DFT results

| Compound | Case | Method | Remark | Result |
|---|---|---|---|---|
| low-cristobalite SiO₂(101) (single-silanol coverage: 4.9 nm⁻²) | band of the bend of OH bonded to Si (mixed with the Si-O stretch of OH bonded to Si; motion of the slab's own bonds; the lower in wavenumber of 2 such; one mode per cell) at the reacting site before the step O-SiMe3* + Al2Me6 → O-Al2Me5* + SiMe4 (earlier: SiMe3(NMe2) binds at O-H and loses NMe2 as HNMe2), supercell cross-section 1.6 nm² | r2SCAN+rVV10 | such values missed their lab check in r2SCAN+rVV10 | harmonic normal-mode frequency 886 cm-1 |
| F-43m phase of AlAs with Sn-for-Al substitution at 6.25% of the Al positions (doping level 1.4×10²¹ cm⁻³) | periodically doped with neutral impurities, r2SCAN cell parameters from before doping, excluding SOC | TASK on r2SCAN geometries | the same calculation in HSE06 missed its lab check; its carriers are neither clearly free nor bound | calculated change in the gap between the host-like VBM and CBM on doping -0.048 eV |